{"formula": "amorphous InGaZnO4", "case": "reaction Ga-O + HBr → Ga-Br + H-O of one molecule with one Ga-O bond, at one 1.87 Å bond picked for a low transition state, with the attacked Ga bonded to 5 O, and the leaving O to 2 Ga and 1 Zn at angles of 115° and 123° to the bond", "xc": "PBE0-D3(BJ) on r2SCAN+rVV10 geometries", "remark": "the same calculation in r2SCAN+rVV10 missed its lab check on reaction energies; a learned potential made the glass; other bonds change too; the search is unsure in glasses with a metal; the molecule falls apart with no barrier; the attacked bond doesn't fully break; includes a lasting rearrangement of the glass", "reaction energy (from the free gas and the empty glass, negative if favourable) [eV]": -0.49}
{"formula": "a-Si3N4 (4.3 F nm⁻², 4.3 NH nm⁻²)", "case": "etch step (*N)2(*NH)SiF + HF(g) + H2O(g) → (*N)2SiF2···*NH2 + H2O(g) (HF adding across the Si-N back bond (to *NH), with H2O as the proton's relay), at the Si that starts bonded to F at 1.59, N at 1.69, N at 1.80 and N at 1.84 Å, 1.16 nm² cell", "xc": "r2SCAN+rVV10", "remark": "not checked against measurements; its edge-sharing tetrahedra may be unusually reactive; one patch of a glass that a learned potential made; one site of one small amorphous model; other bonds change too; the surface is metastable, as it has a lower form", "reaction energy (from the separated reactants to the separated products) [eV]": -2.92}
{"formula": "fluorinated α-Al2O3(0001), with 15.3 F per nm²", "case": "ligand transfer F* + AlCl2(CH3) → Cl* + AlFCl(CH3), which hands Cl to a top Al atom (originally bonded to 3 O and 3 F), 1.37 nm² cell", "xc": "ωB97M-V//r2SCAN+rVV10", "remark": "not checked against measurements; a surface atom is also pulled from its site; the product has a lower form", "reaction energy (from the separated reactants to the separated products) [eV]": 2.50, "desorption energy of the gaseous product [eV]": 1.79}
{"formula": "reaction MoH2Cp2* → MoH2(Cp)* + (Cp)* on Mo(111)", "xc": "optB88-vdW//rev-vdW-DF2", "remark": "this method puts whole depositions too far uphill; an adsorbate's ring lies on the surface, and has nearly left its metal", "reaction energy (each species adsorbed separately) [eV]": -0.62}
{"formula": "reaction Hf(NH3)Cp2Cl2* → HfCp2Cl2* + NH3* on Hf/N-terminated HfN(100)", "xc": "r2SCAN+rVV10//rev-vdW-DF2", "remark": "this method puts whole depositions too far uphill", "reaction energy (each species adsorbed separately) [eV]": -0.90}
{"formula": "Si0.5Ge0.5(100)(2×1) with two F per dimer (one on each atom)", "case": "etch step H(g) → H (on the site's neighbour Si), with the surface's Si-Si parted (the first reaction of H• near the Ge-Si back bond of (*Ge)(*Si)(*SiF)GeF), near the site: one Si that starts bonded to Si at 2.34, Si at 2.37, Si at 2.37 and Ge at 2.40 Å, 1.22 nm² cell", "xc": "RPBE//r2SCAN+rVV10", "remark": "not checked against measurements; one random arrangement of the alloy", "reaction energy (from the separated reactants to the product) [eV]": -0.89}
{"formula": "otherwise unpassivated AlN(10-10) surface", "case": "reaction H2O(g) + C2H5* → OH* + C2H6(g) (exchange with a surface group; the molecule's H atom bonds to the surface group's C atom, and the rest of the molecule stays on the surface) at a surface Al atom, a neighbouring N bears H, 1.23 nm² cell", "xc": "HSE06-D3(BJ)//r2SCAN+rVV10", "remark": "not checked against measurements", "reaction energy (from the separated reactants to the separated products) [eV]": -1.07}
{"formula": "the reaction AlH(CH3)2* → Al(CH3)2* + H* on Al/Co-terminated CoAl(110) precovered with 14.3 Al per nm²", "case": "0.91 nm² cell", "xc": "rev-vdW-DF2", "remark": "this method puts whole depositions too far uphill; it may split as it lands; an adsorbed state may be short-lived", "reaction energy (each species adsorbed separately) [eV]": 0.13}
{"formula": "*SiCl3OCH(CH3)2 → *SiCl2OCH(CH3)2 + *Cl on the Si/Ti-terminated Ti5Si3(0001) facet", "xc": "RPBE//rev-vdW-DF2", "remark": "not checked against measurements; the program warned about an electronic state", "reaction energy (each species adsorbed separately) [eV]": -2.13}
{"formula": "H2* dissociation to 2 H* on RhAl(110) (Al/Rh termination, 13.8 H/nm² precoverage)", "case": "1.01 nm² cell", "xc": "r2SCAN+rVV10//rev-vdW-DF2", "remark": "not checked against measurements", "reaction energy (each species adsorbed separately) [eV]": -0.28}
{"formula": "bare β-Ga2O3(010)", "case": "ligand transfer O* + CCl4 → O-CCl3* + Cl*, which hands Cl to a top Ga atom (originally bonded to 3 O), 1.37 nm² cell", "xc": "HSE06-D3(BJ)//r2SCAN+rVV10", "remark": "not checked against measurements; includes a rearrangement of the surface; the surface is metastable, as it has a lower form", "reaction energy (from the separated reactants to the product) [eV]": -3.12}
{"formula": "the reaction HCOOH* → HCO* + OH* on Ru(0001) precovered with 3.1 Me-amd per nm²", "case": "1.59 nm² cell, Me-amd: N,N'-dimethylacetamidinate", "xc": "optB88-vdW//rev-vdW-DF2", "remark": "not checked against measurements; an adsorbed state may be short-lived", "reaction energy (each species adsorbed separately) [eV]": -0.44}